Calculated properties

Crystal & Symmetry & Case & Functional & Result \\
\hline
Cs$_{2}$InSe$_{2}$I & I$\bar{4}$m2 & - & r²SCAN+rVV10 & formation energy -1.3 eV per atom \\
phosphorus trifluoride (PF$_{3}$) & Pnma & (0 1 2) facet & r²SCAN+rVV10 & surface energy 0.1 J/m² \\
BaCu$_{2}$SiTe$_{4}$ & I$\bar{4}$2m & - & r²SCAN+rVV10 & density 5.68 g/cm³; cohesive energy 3.69 eV/atom \\
Si$_{3}$C$_{2}$N$_{6}$ & R$\bar{3}$c & - & DFT-HSE06 & volume 9 Å³ per atom \\